Calculated properties

crystal; symmetry; measured; method; result
Zr3Ho4O12; P-1; -; DFT-r2SCAN; "crystallographic density D_x 7.53 g/cm3; E_compound − E_competing phases -36 meV per atom"
rock-salt ZrN; -; density 7.3 g/cm³ (rocksalt, X-ray density), cohesive energy 7.25 eV per atom (NaCl type); DFT-r2SCAN; "crystallographic density D_x 7.25 g/cm3; E_compound − E_competing phases 16 meV per atom; atomisation energy per atom 7.17 eV per atom; D(E_F) 0.32 per eV per atom"
ordered Mg0.5Hg0.5S; P-4m2; -; r2SCAN+rVV10; "crystallographic density D_x 5.01 g/cm3; E_compound − E_competing phases 57 meV per atom; atomisation energy per atom 3.09 eV per atom"
Rb3PdO2; P41212; -; DFT-r2SCAN; "crystallographic density D_x 4.39 g/cm3; E_compound − E_competing phases 8 meV per atom; atomisation energy per atom 2.99 eV per atom"
LiRuO2; C2/m; -; DFT-r2SCAN; "crystallographic density D_x 6.29 g/cm3; E_compound − E_competing phases 86 meV per atom; atomisation energy per atom 4.82 eV per atom"
PbTi2Si3; Pmmn; -; DFT-r2SCAN; "crystallographic density D_x 6.32 g/cm3; E_compound − E_competing phases 328 meV per atom; atomisation energy per atom 4.58 eV per atom; D(E_F) 0.45 per eV per atom"
Hf2AlC MAX phase; P63/mmc; density 9.94 g/cm³ (theoretical density from lattice parameters); DFT-PBEsol; "crystallographic density D_x 10.10 g/cm3; E_compound − E_competing phases 7 meV per atom; D(E_F) 0.27 per eV per atom"
AlScGe; Cmcm; -; DFT-r2SCAN; "crystallographic density D_x 4.48 g/cm3; E_compound − E_competing phases -23 meV per atom; atomisation energy per atom 4.47 eV per atom; D(E_F) 0.31 per eV per atom"